First-principles data

formula; symmetry; case; functional; result
Au₅In; R32, no. 155; -; r2SCAN; formation energy from the elements -0.10 eV per atom
La₄AlGa₃; Cm, no. 8; -; PBEsol; "D(E) averaged from about 0.4 eV below to about 0.4 eV above E_F 1.107 states/eV per atom; frequency of the highest optical mode at Γ in the computed cell 286.8 cm⁻¹"
SC16 gallium monoarsenide; Pa-3, no. 205; +3% [001] uniaxial strain, lateral dimensions fixed; Tersoff (force field); lowest q = 0 optical phonon frequency ν_opt (minus sign if imaginary) 73.51 cm⁻¹
Cs₃Br₂Cl; Cmcm, no. 63; -; r2SCAN; static k value 5.4